First-principles data

| Compound | Symmetry | Case | Theory | Remark | Result |
|---|---|---|---|---|---|
| Ga₄Al₂P₃Sb₃ | No. 115 | [110] axis strained uniaxially by -1.2% | DFT (PBE) | doubtful: the gap is so narrow that the bands may be inverted | harmonic mean of the directional hole effective masses 0.091 m0 |
| BaCaSn₂O₆ | No. 123 | - | r2SCAN meta-GGA | doubtful: two programs disagree under PBEsol | harmonic mean of the directional hole effective masses 1.122 m0 |
| InGaAlN₃ | No. 8 | - | DFT (PBE) | - | harmonic mean of the directional hole effective masses 0.349 m0; VRH shear modulus G 82.11 GPa; E_VRH 209.8 GPa |
| AlB3N4 | Imm2 | at 3 GPa | rev-vdW-DF2 | doubtful | harmonic mean of the directional hole effective masses 1.086 m0 |
| ordered ZnSe₀.₆Te₀.₄ | No. 44 | - | r2SCAN meta-GGA | - | harmonic mean of the directional hole effective masses 0.399 m0 |
| Na₂TaNbO₆ | No. 225 | - | DFT (PBEsol) | doubtful | harmonic mean of the directional hole effective masses 1.616 m0 |
| Pb₂BiTaO₆ | No. 148 | [112̄0] axis strained uniaxially by +2% | mBJ | doubtful | harmonic mean of the directional hole effective masses 0.564 m0 |
| ordered Hg₀.₂₅Zn₀.₇₅S | No. 156 | (0001) in-plane biaxial strain of +1.5%, no out-of-plane cell relaxation | DFT (PBE) | - | harmonic mean of the directional hole effective masses 0.378 m0; energy difference ΔE with respect to the unstrained lattice 3.933 meV atom⁻¹; mean biaxial stress (tension positive) 2.020 GPa |
| PbZnS₂ | No. 160 | - | rev-vdW-DF2 | - | harmonic mean of the directional hole effective masses 0.599 m0 |
| In₂Al₅P₇ | No. 119 | - | DFT (PBEsol) | - | harmonic mean of the directional hole effective masses 0.313 m0 |
| LaScTa2O8 | Cm | -2% uniaxial strain along [100] | DFT (PBEsol) | doubtful | harmonic mean of the directional hole effective masses 3.572 m0 |
| SrPbTiSnO₆ | No. 25 | - | DFT-LDA | - | harmonic mean of the directional hole effective masses 0.620 m0 |
| HgZn3S2Se2 | P3m1 | - | DFT (PBE) | - | harmonic mean of the directional hole effective masses 0.237 m0 |
| Ba3Ti2SnO9 | Cmmm | +2.4% uniaxial strain along [100], other dimensions held | r2SCAN meta-GGA | doubtful | harmonic mean of the directional hole effective masses 1.274 m0 |
| ordered Zr₀.₇₅Hf₀.₂₅O₂ | No. 47 | - | LAK | doubtful | harmonic mean of the directional hole effective masses 0.717 m0 |
| Cs₃ZnCl₅ | No. 140 | [100] axis strained uniaxially by +1% | DFT (PBEsol) | doubtful | harmonic mean of the directional hole effective masses 2.165 m0 |
| NaAgCl2 | P3m1 | - | DFT-LDA | - | harmonic mean of the directional hole effective masses 1.220 m0 |
| WO₃ | No. 129 | (001) in-plane biaxial strain of -3%, no out-of-plane cell relaxation | DFT (PBE) | doubtful | harmonic mean of the directional hole effective masses 1.508 m0 |
| monoclinic HfO₂ | - | +1% equibiaxial strain in (001) | PW91 | - | harmonic mean of the directional hole effective masses 2.268 m0; energy difference ΔE with respect to the unstrained lattice 2.977 meV atom⁻¹; mean biaxial stress (tension positive) 3.998 GPa |
| ordered Ga₀.₄Al₀.₆N | No. 160 | sheared by +1.5% between the [112̄0] and [11̄00] axes | DFT (PBEsol) | - | harmonic mean of the directional hole effective masses 0.614 m0; energy difference ΔE with respect to the unstrained lattice 1.013 meV atom⁻¹; shearing stress (τ) 2.000 GPa |
| Pb₂Se₂VO₈Cl | No. 4 | - | RPBE | - | harmonic mean of the directional hole effective masses 3.649 m0 |
| HfSnTe₂Se₂ | No. 5 | [100] axis strained uniaxially by +0.75% | GLLB-SC | - | harmonic mean of the directional hole effective masses 0.740 m0 |
| Al3PAs2 | C2221 | - | DFT (PBE) | - | harmonic mean of the directional hole effective masses 0.267 m0; energy relative to the I4̄m2 ordering -2.116 meV atom⁻¹ |
| Ba₂Hf₇S₁₆ | No. 148 | - | DFT (PBEsol) | - | harmonic mean of the directional hole effective masses 1.225 m0 |
| La₂PbS₄ | No. 122 | - | SCAN | - | harmonic mean of the directional hole effective masses 0.876 m0 |
| LaScO₃ | No. 140 | - | DFT (PBEsol) | - | harmonic mean of the directional hole effective masses 0.768 m0 |
| BaPO3 | P21/c | +3% uniaxial strain along [100] | DFT (PBEsol) | - | harmonic mean of the directional hole effective masses 3.140 m0; energy difference ΔE with respect to the unstrained lattice 1.851 meV atom⁻¹; longitudinal stress in uniaxial tension (+) or compression (−) 1.209 GPa |
| ordered RbCl₀.₅Br₀.₅ | No. 99 | - | DFT-LDA | - | harmonic mean of the directional hole effective masses 1.157 m0 |
| Mg₂CdZnSe₄ | No. 6 | - | DFT (PBE) | - | harmonic mean of the directional hole effective masses 0.384 m0; VRH shear modulus G 17.24 GPa; E_VRH 46.09 GPa |
| 1T-HfSe2 | P-3m1 | - | PBE+D3(BJ) | doubtful: the gap is so narrow that the bands may be inverted | harmonic mean of the directional hole effective masses 0.374 m0 |
| alpha-ZrNCl | Pmmn | - | PBE+D3(BJ) | doubtful | harmonic mean of the directional hole effective masses 0.671 m0 |
| Na4SSe | P4/mmm | -2% biaxial strain in the (001) plane | AM05 | doubtful | harmonic mean of the directional hole effective masses 1.508 m0 |